1. c-Si, point defect Re_{Si}, charge 0, spin 1/2, about D2d symmetry, nucleus: Re with 4 Si at 2.37 Å, part of the defect and with the most spin: DD-PBE0 on HSE06 geometries (remark: a mean over unlike nuclei or directions) N↑ − N↓ in the atom's Voronoi cell 0.751 electrons